DFT results

At the PBEsol level, a neutral Ba vacancy in Pd$_2$BaAs$_2$ (space group P2/m, #10) (30-atom supercell) shows a density of electronic states g(E) within roughly 0.4 eV on either side of the Fermi level of 0.511 states/eV per atom.
According to PBEsol, Zn substituting for Al in rock-salt AlAs (space group Fm-3m) (12.5% Zn) (remark: doubtful: the k-mesh, or the interpolation on it, may be too coarse) has a density of electronic states g(E) within roughly 0.4 eV on either side of the Fermi level of 0.405 states/eV per atom.
According to PBEsol, Ta2Mo2CN (space group I-4m2) has a density of electronic states g(E) within roughly 0.4 eV on either side of the Fermi level of 0.457 states/eV per atom.
According to PBEsol, a neutral C-on-N antisite in Nb3CN2 (space group P-6m2) (24-atom cell) has a density of electronic states g(E) within roughly 0.4 eV on either side of the Fermi level of 0.439 states/eV per atom.
At the LDA level, ReMoNb$_2$S$_8$ (space group Pmm2, #25) (remark: doubtful) shows a density of electronic states g(E) within roughly 0.4 eV on either side of the Fermi level of 0.243 states/eV per atom.
At the LAK level, GeSb2Se2Te2 (space group R-3m) (remark: doubtful: the average over energy may be far from the value at the Fermi level itself, and can even change the other way) shows a density of electronic states g(E) within roughly 0.4 eV on either side of the Fermi level of 0.269 states/eV per atom.
According to PBE+D4, Ga$_2$SrH$_2$ (space group P$\bar{3}$m1, #164) has a density of electronic states g(E) within roughly 0.4 eV on either side of the Fermi level of 0.060 states/eV per atom.
According to PBE, Au substituting for Ru in Ru$_2$LaSi$_2$ (space group I4/mmm, #139) (1 in every 10 substituted) has a density of electronic states g(E) within roughly 0.4 eV on either side of the Fermi level of 0.475 states/eV per atom.